First-principles data

Q: What does r2SCAN give for the Ba-Ag compound BaAg in Pnma, orthorhombic?
A: The reflectivity at 450 nm is 48 %, the reflectivity at 550 nm is 52 %, the reflectivity at 633 nm is 58 % and the reflectivity at 650 nm is 58 %.